{"compound": "HfZrNi2Sn2", "space_group": "R3m", "system": "+1.5% biaxial strain in the (11-20) plane", "method": "PBE", "unit cell dimension c [Å]": 21.56, "mass density [g/cm³]": 8.819, "avg. NN distance r_NN [Å]": 2.655, "shortest Sn nearest-neighbour distance [Å]": 2.657, "first-shell Sn bond distance (max.) [Å]": 2.711, "strain along the (11-20) plane normal [%]": -1.010}
{"compound": "ReSTe", "space_group": "P-6m2, hexagonal", "method": "PBE+rVV10L", "total magnetic moment per atom [μ_B/atom]": 0.07}
{"compound": "moly disulfide (MoS2)", "system": "two-dimensional crystal, +2.4% equibiaxial in-plane strain", "method": "PBE", "lowest q = 0 optical phonon frequency ν_opt (minus sign if imaginary) [cm^-1]": 268.7}
{"compound": "rutile tin(IV) oxide", "system": "(110) biaxial strain, ε = -1%", "method": "r²SCAN", "strain along the (110) plane normal [%]": 0.392}